{"formula": "Sm2ONBr", "sg": "P3m1, no. 156", "xc": "r²SCAN", "density [g/cc]": 6.81, "energy relative to the most stable decomposition products [meV atom⁻¹]": 5}
{"formula": "Ir2TaAl", "sg": "I4/mmm", "xc": "PBEsol", "magnetization M [μB per atom]": 0.0}
{"formula": "ordered GaPSe0.75S3.25", "sg": "P1, no. 1", "xc": "r2SCAN+rVV10", "CBM effective mass [m_0]": 0.89}
{"formula": "CaYAu2", "sg": "Fm-3m, no. 225", "xc": "r2SCAN, for the best-conducting or the mean polarisation", "remark": "above a zero of ε1 at 2.35 eV that is too damped to count", "energy ħω_pl of the lowest plasma resonance (highest-conductivity or mean polarisation) [eV]": 11.21}
{"formula": "ThTe", "sg": "P63/mmc", "xc": "PBEsol", "electrical resistivity at 300 K [μΩ cm]": 21}
{"formula": "Cd3Sb2S4Br4", "sg": "C2/m, no. 12", "xc": "HSE06", "calculated direct band gap [eV]": 2.27}
{"formula": "HgCdSiTe4", "sg": "Pc, no. 7", "xc": "GW (G0W0 from r2SCAN)", "calculated bandgap [eV]": 1.9}
{"formula": "Tl2TiO3", "sg": "Pnma, no. 62", "xc": "r2SCAN+rVV10", "E_f [eV/atom]": -2.1}
{"formula": "Na2Nb3O6", "sg": "P-62m, no. 189", "xc": "r2SCAN, for the best-conducting or the mean polarisation", "energy ħω_pl of the lowest plasma resonance (highest-conductivity or mean polarisation) [eV]": 0.96}
{"formula": "Ag3PbSI3", "sg": "R3m, no. 160", "xc": "HSE06 with spin-orbit coupling", "offset of the smallest direct gap above the band gap from the HSE06 hybrid functional with spin-orbit interaction [eV]": 0.02, "valley splitting at the valence band maximum (HSE06) [meV]": 0.000}
{"formula": "MgPdAg", "sg": "P4mm, no. 99", "xc": "r²SCAN", "magnetization M [μB per atom]": 0.0}
{"formula": "HfTa4C5", "sg": "I4/mmm, no. 139", "xc": "r²SCAN", "density [g/cc]": 14.09, "energy relative to the most stable decomposition products [meV atom⁻¹]": 14, "cohesive energy per atom [eV/atom]": 8.40, "DOS at E_F [per eV per atom]": 0.28}